LAK ΔSCF on r2SCAN geometries run on am-InGaZnO4, O atom (neighbours Ga at 1.88 Å (which has 4 O), Zn at 1.96 Å (4 O), In at 2.11 Å (5 O), In at 2.19 Å (5 O); 3.05 Å from the defect) at an O vacancy holding one H (charge +1; as H on metal; the missing O was bonded to 1 In, 1 Ga and 1 Zn; nearest metals Zn at 1.9 Å, Ga at 2.0 Å, In at 2.2 Å, Ga at 2.6 Å and Ga at 2.9 Å) (remark: not checked against measurements; a learned potential made the glass; without the cell's charged background, about 0.2 eV higher per unit of positive charge) finished: core-level O 1s binding-energy shift (relative to its element's mean in the defect-free film) = -0.01 eV